1. the reactant complex of the gas-phase oxidative addition Rh(Me-amd)(CO)2 + HF → RhH(Me-amd)F(CO)2, singlet; Me-amd: N,N'-dimethylacetamidinate: ωB97X-D3(BJ) interatomic distance R(F-H) for the bond cleaved during the reaction 0.96 Å, MBO of the F–H bond that breaks in the reaction 0.90, Rh–F distance (bond formed in the reaction) 3.56 Å, Rh-F Mayer bond order (bond formed by the reaction) 0.03, Rh–H distance (bond formed in the reaction) 2.79 Å, Rh-H Mayer bond order (bond formed by the reaction) 0.00
2. oxidative addition reaction Rh(acac)(g) + HF(g) → RhH(acac)F(g), acac: acetylacetonate: ωB97X-D3(BJ) F···H distance for the cleaved bond in the product 2.54 Å, F-H Mayer BO (cleaved bond, product) 0.00, distance between the newly bonded Rh and F atoms in the product 1.91 Å, Mayer bond order between the newly bonded Rh and F atoms in the product 0.69, distance between the newly bonded Rh and H atoms in the product 1.49 Å, Mayer bond order between the newly bonded Rh and H atoms in the product 0.98
3. the gas-phase oxidative addition RhCl3 + HF → RhHCl3F: ωB97X-D3(BJ) R_F–H (reacting bond in reactant 2) 0.93 Å, second-reactant Mayer bond order for the F–H bond that undergoes reaction 0.97, Hirshfeld partial charge on the F atom of the second reactant -0.22 e